DFT (PBEsol) run on Mn₂YBiO₆ (R3, rhombohedral) finished: enthalpy of formation = -2.06 eV atom⁻¹
GFN1-xTB (tight binding) run on In₅AlP₄As₂ (P3m1, trigonal) finished: Hill-averaged shear modulus G_H = 21.84 GPa, modulus of elasticity (Hill average) = 58.80 GPa, elastic stiffness coefficient c11 = 94.74 GPa, elastic stiffness coefficient c12 = 50.83 GPa, elastic stiffness coefficient c13 = 41.26 GPa, elastic stiffness coefficient c33 = 119.3 GPa
GFN1-xTB (tight binding) run on Ge₁₁Si₅ (P3m1, trigonal) finished: V/N = 23.5 A^3/atom
mBEEF run on TaNbCu₃Al₃ (P4mm, tetragonal), -1.5% biaxial strain in the (001) plane finished: V/N = 14.3 A^3/atom
r2SCAN meta-GGA run on TiV₂Si₂C₅ (P3m1, trigonal) finished: enthalpy of formation = -0.16 eV atom⁻¹
r2SCAN meta-GGA run on Pd₂CdCu₃ (P4/mmm, tetragonal) finished: V/N = 14.0 A^3/atom
HSE06 hybrid DFT run on Al₂In₂PAsSb₂ (Fmm2, orthorhombic), -1% uniaxial strain along [100] finished: calculated lowest direct bandgap = 0.806 eV, strain energy = 0.782 meV atom⁻¹, tension-positive uniaxial stress = -0.899 GPa
DFT (PBEsol) run on BaLu₂O₄ (Fd-3m, cubic) finished: conduction-band effective mass = 0.38 m_0
SCAN run on HfAgGa₂ (P4/mmm, tetragonal), on the lattice of NbAgGa2 finished: DOS within ~0.2 eV of E_F = 0.284 states/eV per atom
PET-OMAD-S (machine-learned potential) run on Al3PAs2 (P3m1) (remark: without LO-TO splitting) finished: highest phonon wavenumber at q = 0 (without LO–TO splitting) = 424 cm^-1
vdW-DF-cx run on Cs2GeCl5Br (I4mm), +1.6% uniaxial strain along [110], other dimensions held finished: calculated band gap = 1.96 eV
HSE06 hybrid DFT run on GaAl3As4 (P3m1) finished: calculated lowest direct bandgap = 1.977 eV; vs measured: Ga0.25Al0.75As (alloy, F-43m): smallest direct gap 2.42 eV (300 K, Schottky barrier photoresponse)
DFT-LDA run on B3 beryllium monosulfide, +2% uniaxial strain along [110], other dimensions held finished: strain energy = 3.165 meV atom⁻¹, tension-positive uniaxial stress = 3.881 GPa
DFT (PBEsol) run on In₄Al₂NSb₅ (Pm, monoclinic) finished: elastic-constant Debye temperature T_D = 209.7 K
SevenNet-l3i5+D3(BJ) (machine-learned potential) run on RbK₂Cl₃ (P-3m1, trigonal) finished: enthalpy of formation = -2.12 eV atom⁻¹
r2SCAN meta-GGA run on Mn₅NiSn₂N₂ (I4/mmm, tetragonal) finished: ρ_calc = 7.405 g/cm3, nearest-neighbor distance averaged over all atoms = 2.192 Å, a-axis lattice constant = 5.749 Å, lattice constant c = 8.126 Å, mean nearest-neighbour (NN) distance of manganese for a coordination number of 2 = 2.041 Å, mean nearest-neighbour (NN) distance of nickel for a coordination number of 2 = 1.991 Å
HISS run on HfTi₃CN (Amm2, orthorhombic) finished: DOS within ~0.2 eV of E_F = 0.360 states/eV per atom
r2SCAN meta-GGA run on PdGaTe₄ (P-1, triclinic) (remark: doubtful: this method may have relaxed the cell to another structure than the given one) finished: DOS within ~0.4 eV of E_F = 0.458 states/eV per atom, frequency of the highest optical mode at Γ in the computed cell = 175.0 cm^-1
DFT-LDA run on SiC (Cmmm), at 3 GPa finished: calculated band gap = 0.00 eV; vs measured: SiC (2H, P63mc) at ambient pressure: band gap 3.33 eV
r2SCAN meta-GGA run on Sr₃SeTe₂ (Immm, orthorhombic) finished: directionally averaged hole effective mass (harmonic mean) = 0.424 m_0
AM05 run on La7In (Fm-3m) finished: V/N = 32.7 A^3/atom
DD-RSH-CAM+SOC run on ottemannite ditin trisulfide (Pnma, orthorhombic), -0.5% biaxial strain in the (001) plane finished: calculated band gap = 1.33 eV; vs measured: unstrained Sn2S3 (Pnma): band gap 1.1 eV (single crystal, 300 K, indirect, XPS and IPES)
PET-OMat-S (machine-learned potential) run on Rb₄KH₅ (R-3m, rhombohedral), -3% biaxial strain in the (0001) plane, other dimensions held finished: strain energy = 4.593 meV atom⁻¹, average in-plane stress (tensile positive) = -0.982 GPa
DFT (PBEsol) run on Al₃NP₂ (Imm2, orthorhombic), at 20 GPa finished: calculated band gap = 0.00 eV